Task: estimate the r²SCAN+rVV10 result for the (001) facet of monoclinic Sr2CaWO6.
Answer: E_surf 1.29 J m⁻²

Q: What does r²SCAN give for the (211) facet of TiVTc2 (space group Fm-3m, cubic)?
A: The E_surf is 3.09 J m⁻².

Q: What does r²SCAN give for the (10-13) facet of Ta3N (space group P6322, hexagonal)?
A: The E_surf is 2.92 J m⁻².

Q: What does r²SCAN give for the (100) facet of Zr3GaC4 (space group Pm-3m, cubic)?
A: The E_surf is 1.38 J m⁻².